Simulation summary

| Compound | System | Functional | TS bond length of the new H-C bond [Å] | TS bond length of the new Al-N bond [Å] | Saddle-point distance R(N···H) of the bond broken in the reaction [Å] | Saddle-point distance R(Al···C) of the bond broken in the reaction [Å] | Lower bound on the magnitude of the unstable-mode frequency at the transition state [cm⁻¹] |
|---|---|---|---|---|---|---|---|
| NH2/NH-terminated β-Si3N4(0001) (6.0 and 6.0 nm⁻², respectively) | reaction B-N-H* + AlMe3 → B-N-AlMe2* + CH4 (next cycle's ligand exchange; following N-H* + BCl3 → N-BCl2* + HCl and then N-BCl2* + NH3 → N-BCl(NH2)* + HCl and then N-BCl(NH2)* + NH3 → N-B(NH2)2* + HCl; the grafted B is bonded to one NH of the surface), 1.50 nm² supercell | r2SCAN+rVV10 | 1.44 | 1.91 | 1.33 | 2.17 | 1342 |